DFT results

Formula & Space group & System & Theory & Calculated band gap [eV] & experiment \\
\hline
Ti$_{2}$Rh & I4/mmm & - & HISS & 0.0 & Ti2Rh (phase not stated): band gap = 0 eV (a metal, no gap) \\
CaMgAuIn & - & (110)-oriented slab, ca. 12 Å thick, in the ordered crystal's own setting, outermost In sites occupied by Zn & DFT (PBEsol) & 0.0 & - \\
CaFeNiSi2 & I-4m2 & (100) surface, 11.6 Å film & HSE06 hybrid DFT & 0.0 & - \\
SrAl2H2 & P-3m1 & (11-20) surface, 9.0 Å film & vdW-DF-C09 & 0.0 & - \\